BaAl4 (I4/mmm), +4.5% biaxial strain in the (001) plane by PBEsol => calculated band gap 0.00 eV
MgCd₂Zn₃O₆ (P3m1) by PBE (remark: doubtful: the gap is so narrow that the bands may be crossed or inverted) => calculated band gap 0.14 eV
LaScAlN₃ (P3m1), fixed YScAlN₃ cell by r²SCAN (remark: doubtful: the gap is so narrow that the bands may be crossed or inverted) => calculated band gap 0.04 eV
Pb₂ZrSnSe₆ (Cm), +1.5% shear deformation between [100] and [010] by PBE0@PBE => calculated band gap 2.04 eV
hafnium oxide, atomically thin sheet by HSE06 => calculated band gap 6.65 eV
CsInTe₃ (P2₁/c) by HSE06@PBE => calculated band gap 1.80 eV
magnesium metastannate (R32) by PBE0@PBE => calculated band gap 4.68 eV [measured: MgSnO3 (phase not stated): optical gap 3.38 eV (film, direct allowed, spray-deposited from 1:1 Mg:Sn solution, annealed at 500 C, Tauc plot)]
RbLuSe2 (R-3m) by PBE => calculated band gap 2.04 eV
CaCrCl₅ (C2/c), FM state by RPBE+U => calculated band gap 1.36 eV
ordered MoSe₀.₅Te₁.₅ (P3m1), under 2 GPa by PBE0@PBE => calculated band gap 1.47 eV
sodium peroxide (Immm) by PBE => calculated band gap 1.88 eV
Cd2HgSTe2 (Imm2) by HSE06 => calculated band gap 0.66 eV
NiPS3, sheet by PBE (remark: not the ground state; doubtful: the gap is so narrow that the bands may be crossed or inverted) => calculated band gap 0.02 eV
La2TiRuO6 (P4/mmm) by PBE (remark: doubtful: the gap is so narrow that the bands may be crossed or inverted) => calculated band gap 0.02 eV
AlB2-type HfB2 (P6/mmm), -3% uniaxial strain along [0001] by PBE => calculated band gap 0.00 eV [measured: unstrained HfB2 (P6/mmm): band gap 0 eV (a metal, no gap)]
ordered RbTa₀.₅Nb₀.₅O₃ (Pmm2) by PBE0@PBE => calculated band gap 4.60 eV